Computed values

With LDA, we obtain for MnFeHfSn$_2$ [I$\bar{4}$m2] a net moment of 0.95 μB/atom. With WC, we obtain for Pu$_2$O$_2$S [P$\bar{3}$m1] (uniaxial [0001] strain of +1.6%) a net moment of 2.00 μB/atom. With WC, we obtain for Pt$_2$MnGa [Fm$\bar{3}$m] (at the lattice parameters of Ni$_2$MnGa) a net moment of 0.92 μB/atom. Calculations on CuS$_2$C$_2$O$_6$H$_6$ [P$\bar{1}$] with PBEsol+SOC yield a net moment of 0.06 μB/atom. Calculations on CaMnAs [P4/nmm] (at 4.5 GPa) with PBEsol+SOC yield a net moment of 0.69 μB/atom. With PBEsol, we obtain for MnAlBSnO6 [R3] a net moment of 0.50 μB/atom. Calculations on Co$_5$Ni$_2$ [I4/mmm] (pressurized to 2 GPa) with optPBE-vdW yield a net moment of 1.31 μB/atom. With r²SCAN, we obtain for Co$_3$V$_4$O$_6$F$_6$ [C2] a net moment of 0.16 μB/atom. With HSE06, we obtain for PuGe$_3$ [Pm$\bar{3}$m] (remark: not the ground state) a net moment of 1.28 μB/atom. With r²SCAN, we obtain for TiAlO3 (titanium aluminum oxide) [Pnma] (+3% uniaxial strain along [010], other dimensions held) a net moment of 0.20 μB/atom. Calculations on alpha-O [C2/m] (started as C2/m) with rVV10+SOC yield a net moment of 1.00 μB/atom. With MVS, we obtain for Co$_3$C [R$\bar{3}$c] a net moment of 0.99 μB/atom. Calculations on Y5Mo2O12 [C2/m] with PBEsol yield a net moment of 0.05 μB/atom. With rev-vdW-DF2, we obtain for VPtSe3Te [Cm] (+3% biaxial strain in the (100) plane) a net moment of 0.17 μB/atom. Calculations on Ti$_2$FeIr$_2$CuGa$_2$ [P$\bar{4}$m2] ((001)-plane biaxial strain: -1%) with PBEsol+SOC yield a net moment of 0.09 μB/atom. With LDA, we obtain for VSn2S3Te2Se [Cm] (on the lattice of TaSn2S3Te2Se) a net moment of 0.08 μB/atom.